Calculated properties

Q: What does r2SCAN+rVV10 give for the reaction Si-C + H2S → Si-SH + H-C of one molecule with one Si-C bond in SiCO glass without hydrogen (carbon content 9 at.%, represented by Si42C10O64) (after reaction, 1.89 Å bond chosen as representative, attacked site SiO_2C_2, leaving C bound to 4 Si at 82°, 112° and 120° to the reacting bond) (remark: the glass is a bond-switching model)?
A: The Bader effective charge of the Si being attacked is 2.91 e, the Bader charge on the leaving C atom is -2.08 e, the atoms-in-molecules (AIM) net charge of the molecule's sulfur is -0.59 e and the atoms-in-molecules (AIM) net charge of the transferred hydrogen is 0.00 e.

Task: estimate the r2SCAN+rVV10 result for the etch step Br2(g) → Br (on a further Ge and a further Ge) + Br (on the site's own Ge), with the surface's Ge-Ge parted, and Ge-F formed (the first reaction of Br2 near the Ge-Ge back bond of (*Ge)2GeF2; once the site has reacted with 1 F2) on fluorine-passivated Ge(100)-2×1 surface with one fluorine atom on each dimer atom (1.28 nm² surface cell) (remark: its k-points omit Γ, so the gap may be too wide).
Answer: highest occupied level of the slab relative to the vacuum level before reaction -7.32 eV and slab LUMO energy vs. vacuum before the reaction step -5.96 eV

Q: What does RPBE on rescaled rev-vdW-DF2 geometries give for Mo(111) with one Mo atom 5.2 Å below the surface replaced by Rh (remark: the same calculation in rev-vdW-DF2 missed its lab check on pure metals)?
A: The formation energy of substitutional Rh on the Mo site (referenced to the elemental solids) is 0.63 eV.

Task: estimate the HSE06 on r2SCAN geometries result for an O atom (bonded to 4 In; 2.74 Å from the defect) at interstitial H (charge +1; as a hydroxyl; nearest metals In at 2.5 Å, In at 2.5 Å, In at 2.6 Å, In at 2.7 Å and In at 3.5 Å) in amorphous In-Zn oxide (In:Zn = 1:2) (remark: such values missed their lab check; a learned potential made the glass; includes a lasting rearrangement of the glass).
Answer: C_Q(¹⁷O) -1.97 MHz

Task: estimate the r2SCAN+rVV10 result for an As_2O≡Ga• centre near the interface of Al2O3 on Ga-terminated GaAs(001) (0.8 Å into the GaAs from interface 1, the upper cation-terminated (001) face of GaAs against Al2O3, total charge 0, reaction: among the atoms of Ga• + HF, a step that breaks As-Ga, Al-O and F-H and forms Al-F) (remark: one path at one site in one model; a more direct path may be much lower; the start is hardly a minimum; not checked against measurements).
Answer: forward energy barrier 0.00 eV

Q: What does DFT (r2SCAN) give for an O atom (bonded to 3 In and 1 Zn; 2.62 Å from the defect) at an O vacancy (charge 0; the missing O was bonded to 3 In and 1 Ga; nearest metals In at 1.7 Å, In at 2.3 Å, Ga at 2.5 Å, Ga at 2.8 Å and In at 2.8 Å) in a-InGaZnO (In:Ga:Zn = 2:3:1) (remark: not checked against measurements; a learned potential made the glass; with the core hole its sign may differ)?
A: The O 1s binding energy shift without final-state effects, relative to the O average in the defect-free film is 0.48 eV and the initial-state O 1s core-level binding energy shift relative to the same atom in the defect-free structure is 0.27 eV.

Task: estimate the hybrid DFT (HSE06) result for a silver interstitial in GeAsSe in Pnna (remark: this charge state isn't settled).
Answer: minimum Ag–Se interatomic distance in charge state +1 2.55 Å, minimum Ag–Se interatomic distance in charge state -1 2.55 Å and minimum Ag–Se interatomic distance in charge state -2 2.54 Å

Q: What does HSE06+D3(BJ) give for a Se vacancy with added 2 F near the interface of amorphous Al2O3 on monolayer WSe2 (distance to interface 1 = 1.6 Å, in 1L-WSe2) (remark: one site in one model; includes a wider rearrangement of the stack; not checked against measurements)?
A: The binding energy (positive if bound) relative to 2 separate atoms of interstitial F 0.1 Å into the amorphous Al2O3 (Fermi level at the VBM of monolayer WSe2) is 2.23 eV and the binding energy (positive if bound) relative to 2 separate atoms of interstitial F 0.1 Å into the amorphous Al2O3 (Fermi level at mid-gap of monolayer WSe2) is 0.48 eV.

Task: estimate the r2SCAN + Kubo-Greenwood on PBEsol geometries result for titanium atoms randomly occupying aluminum lattice sites in Al in Fm-3m (defect-to-lattice-site ratio 2.9:100, frozen ions, orientationally averaged).
Answer: ρ_res 14.3 μΩ·cm and residual electrical resistivity normalized by defect concentration 5.0 μΩ cm per % of sites

Task: estimate the LAK on r2SCAN geometries result for Ge-doped GaP (F-43m, 7.7×10²⁰ cm⁻³, 3.12% of P sites substituted) (non-SOC calculation, ordered array of neutral impurities, host at its undoped r2SCAN lattice constants) (remark: the same calculation in HSE06 missed its lab check).
Answer: optical hole mass with E_F shifted rigidly in the undoped host bands to give the same hole count 0.486 m₀ and bare plasma frequency ω_p of the pristine host under rigid-band p-type doping to the same carrier density 1.48 eV

Q: What does HSE06//r2SCAN+rVV10 give for the reaction OH(surface) + HCl(g) → Cl(surface) + H2O(g) on α-quartz SiO2(10-10) with 7.6 vicinal silanols per nm², after replacing 2.3 OH per nm² by Cl (1.31 nm² surface cell) (remark: not checked against measurements)?
A: The mean differential reaction energy over the range from zero to this coverage is 0.53 eV and the interval-averaged reaction energy (coverage from 0.8/nm² to the current coverage) is 0.51 eV.

Q: What does DFT (r2SCAN) give for C_Si near the interface of SiO2 with the polar (0001) and (000-1) faces of 4H-SiC (5.2 Å inside the a-SiO2 layer, measured from interface 2 with the C-face (000-1) of 4H-SiC, site bonded to 4 O atoms) (remark: one site in one model; not converged with the cell's size; the same calculation in HSE06 missed its lab check)?
A: The effective U for charge state -1 is -2.61 eV.

Q: What does DD-r2SCAN give for silicon-site vanadium in 3C-SiC (minimum-energy configuration at every charge state) (remark: not checked against measurements)?
A: The elastic dipole P at charge +1, Fermi level at the valence band maximum, with P_ij = P δ_ij (positive for expansion of the host) is 2.7 eV.

Q: What does rev-vdW-DF2//r2SCAN+rVV10 give for the ligand transfer F* + HCOOH → HCOO* + HF, which hands HCOO to a top Al atom (originally bonded to 4 F and 2 O) on AlOF (amorphous) (1.39 nm² surface cell) (remark: not checked against measurements; one site of one small amorphous model; the starting site has a lower form)?
A: The energy of reaction from isolated reactants to desorbed products, with the surface in its most stable structure found is -0.36 eV.

Task: estimate the DFT (r2SCAN) result for an O atom (bonded to 3 In and 1 Zn; 3.99 Å from the defect) at interstitial H (charge -1; as a hydroxyl; nearest metals In at 2.4 Å, Ga at 2.5 Å, In at 2.5 Å, In at 2.6 Å and Zn at 2.7 Å) in amorphous In-Ga-Zn oxide (In:Ga:Zn = 4:1:1) (remark: such values missed their lab check; a learned potential made the glass; it may ionize in a larger cell; metals trap two of the electrons, and in HSE06 such forms are almost never as stable as charge +1; includes a lasting rearrangement of the glass).
Answer: C_Q(¹⁷O) 1.49 MHz and asymmetry parameter η of the electric field gradient tensor 0.57

Task: estimate the rev-vdW-DF2 with HSE06 band edges result for aluminum-site cadmium in ordered Ga0.75Al0.25P in P-43m (ordered alloy, elemental reference states for all atomic chemical potentials) (remark: not checked against measurements).
Answer: energy of defect formation with the Fermi level at the gap centre 1.59 eV and most stable charge state with the Fermi level at midgap -1 e

Q: What does optB88-vdW//rev-vdW-DF2 give for *PtF6 + *Zn → *PtF5 + *ZnF on Pt(111) (remark: the same calculation in rev-vdW-DF2 missed its lab check; a lower minimum lies just before the saddle; no saddle was found on the path; the top lies below the separated reactants or products)?
A: The forward barrier on the proposed reaction coordinate, measured from the reactants adsorbed apart from each other is -0.30 eV.

Q: What does PBEsol ΔSCF on r2SCAN+rVV10 geometries give for a C atom (bonded to O and Co) of intact adsorbed CoCp(CO)2 on pristine (-111) facet of m-HfO2 (adsorbate coverage of 0.76 per nm²) (remark: its lab check passed, but had no case like this; less sure, as electrons probably drifted into a level that the hole pulls down)?
A: The E_B(C 1s) (adsorbate-free surface E_vac = 0, calibrated to one experimental line) is 291.61 eV.

Task: estimate the r2SCAN + one-dimensional multiphonon theory with HSE06 coupling result for hafnium-site gold in ordered Hf0.5Zr0.5O2 in Pc (spin state with total moment 1 μB for defect charge -4 and 0 μB for defect charge -5, metastable form of the defect at charge -4) (remark: one charge is never the lowest (negative U); it has rearranged away from the named sites; an unsure charge correction; the repulsion is overstated; such values missed their lab check badly, and real capture can be far faster).
Answer: σ_n(T = 300 K) for direct multiphonon capture of an electron at a defect of charge -4 1.2e-22 cm²

Q: What does harmonic transition-state theory on rev-vdW-DF2 give for the reaction cyclo[C(CH2)CCHCHCH]* → cyclo[CCCHCHCH]* + CH2* on Si-terminated ZrSi2(021) (axes c < a < b) (remark: this method missed its lab check on barriers; the barrier may be far too high, as the path may not begin at the reactant's lowest pose)?
A: The log10 of the forward rate constant in s⁻¹ at 200 °C is -0.5, the log10 of the forward rate constant in s⁻¹ at 300 °C is 2.0, the log10 of the forward rate constant in s⁻¹ at 400 °C is 3.8 and the log₁₀(k_−1/s⁻¹), reverse step, per site with θ = 1 for each reacting adsorbate, T = 300 °C is 2.0.

Task: estimate the DFT (r2SCAN) result for an O atom (bonded to 2 Ga and 1 Zn; 3.97 Å from the defect) at interstitial H (charge -1; as a hydroxyl; nearest metals Zn at 2.7 Å, Ga at 2.7 Å, Ga at 2.9 Å, In at 2.9 Å and Ga at 3.2 Å) in amorphous In-Ga-Zn oxide (In:Ga:Zn = 1:3:2) (remark: such values missed their lab check; a learned potential made the glass; metals trap two of the electrons, and in HSE06 such forms are almost never as stable as charge +1).
Answer: C_Q(¹⁷O) 4.65 MHz and asymmetry parameter η of the electric field gradient tensor 0.65

Task: estimate the RPBE on r2SCAN+rVV10 geometries result for a wurtzite ZnO(0001) slab between two MoSi2(110) contacts held at equal potential (8 cation planes, MoSi2 (tetragonal) pseudomorphically strained to the film, idealized sharp single-domain stack) (remark: the same calculation in r2SCAN+rVV10 missed its lab check; the electrode is strained by up to 5.6%; carriers spilled into the film in r2SCAN+rVV10, so barriers and fields reflect a pinned band edge, not the interface; includes any change in the interface's bonding).
Answer: change in electron Schottky barrier height on polarization reversal (P away from minus toward the electrode) -0.78 eV

Task: estimate the r2SCAN+rVV10 result for a free-standing (10-10) film of 6 cation layers cut from wurtzite (P63mc) GaN (2×1 cell, bare, doped with 1 In for Ga per 33 Å² cell, dopants in the middle layers) (remark: not checked against measurements).
Answer: solution energy (taking up wurtzite InN and giving off wurtzite GaN) 0.350 eV per In and magnitude of the change in the vacuum-level step ΔE_vac due to doping 0.10 eV

Task: estimate the harmonic transition-state theory on rev-vdW-DF2 result for CH3CH2OH* dissociation to CH3CH2O* + H* on PF3/Rh(111) with 3.0 PF3 species/nm² (surface cell area 1.01 nm²) (remark: this method missed its lab check on clean surfaces' barriers).
Answer: log10 of the forward rate constant in s⁻¹ at 200 °C 6.4, log10 of the forward rate constant in s⁻¹ at 300 °C 7.6, log10 of the forward rate constant in s⁻¹ at 400 °C 8.4 and log₁₀(k_−1/s⁻¹), reverse step, per site with θ = 1 for each reacting adsorbate, T = 300 °C 5.3

Q: What does RPBE give for the Br–vacancy complex in Co in Fm-3m (ferromagnetic phase, 12 Co in the first coordination shell of Br) (remark: not checked against measurements; the small cell strains the interstitial, raising its energy)?
A: The binding energy of interstitial bromine to the vacancy excluding ZPE (positive for attraction) is 4.69 eV and the E_b of interstitial Br to the vacancy (with ZPE, E_b > 0 for attraction) is 4.72 eV.

Q: What does RPBE on r2SCAN+rVV10 geometries give for a short-circuited Pt(111)/Hf0.5Zr0.5O2(111)/Pt(111) capacitor with the film in the ferroelectric Pca2_1 phase (6 cation planes thick, ordered alloy, fcc Pt strained to fit the film, abrupt single-domain model, polarization counted from cubic fluorite, with 1/2 O removed for each outermost cation at its top interface, polarized toward the top interface) (remark: not checked against measurements; an electrode reconstructed; an electrode reconstructed in the reference capacitor; includes any change in the interface's reconstruction)?
A: The uncorrected energy cost of removing oxygen from the stoichiometric interface, with O2 at 0 K as reference is 1.97 eV per O removed.

Task: estimate the PBE0-D3(BJ)//ωB97X-D3(BJ) result for the gas-phase reaction Ru(C2H5)Cp(CO)2 + Si(CH3)(OSiH3)3 → Ru(CH3)Cp(CO)2 + Si(OSiH3)3(CH2CH3) (second reactant: a molecular model of a methyl; surface modeled: a low-k organosilicate) (remark: not checked against measurements; part of the path wasn't followed, so the barrier may be higher).
Answer: 298 K activation enthalpy for the singlet channel measured from the separated-reactant asymptote 269.8 kJ/mol

Task: estimate the DFT (r2SCAN) result for InN in P63mc (wurtzite-type, sheared along [2-1-10] on (0001) with the remaining stresses relaxed to zero).
Answer: shear component of the Cauchy stress at an imposed shear strain of 1.4% 0.71 GPa, shear component of the Cauchy stress at an imposed shear strain of 3.5% 1.77 GPa, shear component of the Cauchy stress at an imposed shear strain of 7% 3.47 GPa, shear component of the Cauchy stress at an imposed shear strain of 10.5% 5.04 GPa, shear component of the Cauchy stress at an imposed shear strain of 14% 6.43 GPa and shear component of the Cauchy stress at an imposed shear strain of 17.5% 7.58 GPa

Task: estimate the rev-vdW-DF2 result for the reaction of adsorbed H2O with adsorbed I to form adsorbed HI and adsorbed OH on the Al-terminated (10-11) facet of Ni2Al3 (remark: not checked against measurements).
Answer: reaction energy for separately adsorbed reactants and products 0.69 eV

Q: What does HSE06-D3(BJ)//r2SCAN+rVV10 give for the reaction O-H* + O-Al(OiPr)2* → (O)2Al(OiPr)* + iPrOH (later ligand exchange; following O-H* + Al(OiPr)3 → O-Al(OiPr)2* + iPrOH; the grafted Al is bonded to one O and two OH of the surface) on hydroxylated α-Al2O3(0001), with 15.3 bridging OH per nm² (1.37 nm² supercell) (remark: not checked against measurements)?
A: The reaction energy ΔE with the products at infinite separation is 0.66 eV, the ΔE_rxn to the separated products at the best site found is 0.59 eV, the surface reaction energy before desorption of the gaseous product is -0.23 eV and the ΔE for desorption of the volatile product is 0.89 eV.

Q: What does harmonic transition-state theory on RPBE//rev-vdW-DF2 give for the elementary step AlH(CH3)2* → AlH(CH3)* + CH3* over the Al termination of Al3Ti(110) in the presence of preadsorbed chlorine (10.0 atoms/nm²) (surface cell area 1.4 nm²) (remark: the surface itself rearranges; the layer rearranges into a lower form than its reference; an adsorbed state may be short-lived; the layer has a lower arrangement that the search missed; may include a further rebuilding of the surface; only an estimate, as no saddle converged)?
A: The log₁₀(k_−1/s⁻¹), reverse step, per site with θ = 1 for each reacting adsorbate, T = 300 °C is 7.5.

Task: estimate the r2SCAN+rVV10 on rev-vdW-DF2 geometries result for an ordered monolayer of the amine C6H7N (R-NH2 → RNH2*, R = phenyl) on clean NiAl(110) (remark: this kind of calculation missed its lab check).
Answer: surface coverage giving the lowest energy per molecule, out of 3.46 and 4.33 3.46 molecules/nm²